Computed values

We ran r2SCAN+rVV10 on FrDyCdSe3 [Cmcm] and found that its Cd–Se nearest-neighbor distance is 2.59 angstrom, its Dy–Se nearest-neighbor distance is 2.89 angstrom and its Fr–Se nearest-neighbor distance is 3.67 angstrom.
When C4H16Cl2CuN4O8 [P-1] is calculated with r2SCAN+rVV10, the shear modulus is 8.2 GPa, the elastic modulus (E) is 21.3 GPa, the negative ratio of transverse to axial strain is 0.30, the ρ_calc is 2.07 g/cm^3, the bulk modulus B is 16.9 GPa and the A_U is 1.8.
We ran r2SCAN+rVV10 on Cs2K2HgAs2 [R-3m] and found that its magnitude of the K quadrupole coupling constant is 4.17 MHz, its frequency of the uppermost K NQR line is 2.08 MHz, its As-site V_zz is 14.0 ×10²¹ V/m², its As-site field-gradient asymmetry parameter is 0.00, its magnitude of the As quadrupole coupling constant is 105 MHz and its frequency of the uppermost As NQR line is 52.7 MHz.
We ran r2SCAN + SOC on Cu2MoTe4 [I-42m] and found that its valence-band spin splitting is 22 meV, its valence-band spin-splitting coefficient α is 0.46 eV Å and its spin splitting Δ_CB is 0.00 meV.
When Li2NiRh2O6 [C2/m] is calculated with r2SCAN+U, the magnitude of the Ni quadrupole coupling constant is 2.39 MHz, the frequency of the uppermost Ni NQR line is 1.20 MHz, the Rh-site V_zz is -5.90 ×10²¹ V/m² and the Rh-site field-gradient asymmetry parameter is 0.80.
When La2Pt4Zn3Ga [P-4m2] is calculated with r2SCAN, the average Bader volume of La is 21.2 Å3, the average Bader volume of Pt is 24.0 Å3, the average Bader volume of Zn is 13.2 Å3 and the average Bader volume of Ga is 14.7 Å3.
When AmCl3·6H2O [P2/c] is calculated with r2SCAN+rVV10, the saturation magnetization is 0.29 T.
When Sc6AlSb2 [P-62m] is calculated with r2SCAN, the imaginary dielectric function ε_2 (interband only) at 0.5 eV is 26, the imaginary dielectric function ε_2 (interband only) at 0.75 eV is 25, the imaginary dielectric function ε_2 (interband only) at 1 eV is 19, the imaginary dielectric function ε_2 (interband only) at 1.25 eV is 16, the imaginary dielectric function ε_2 (interband only) at 1.5 eV is 21 and the imaginary dielectric function ε_2 (interband only) at 2 eV is 15.